Ta5W (C2/m); Eliashberg theory (on r2SCAN's linear response, with PBEsol's spin-orbit correction); ξ0 (clean limit, r2SCAN + any SOC correction): 106 nm; electron–phonon coupling constant times mean square phonon energy (r2SCAN, including any spin–orbit correction): 161 meV²; r2SCAN logarithmically averaged phonon energy ħω_log, with the spin-orbit coupling correction if any: 13.3 meV
HfZr4N5 (I4/m); Eliashberg theory (on r2SCAN's linear response, with PBEsol's spin-orbit correction); ξ0 (clean limit, r2SCAN + any SOC correction): 52 nm; electron–phonon coupling constant times mean square phonon energy (r2SCAN, including any spin–orbit correction): 1206 meV²; r2SCAN logarithmically averaged phonon energy ħω_log, with the spin-orbit coupling correction if any: 28.3 meV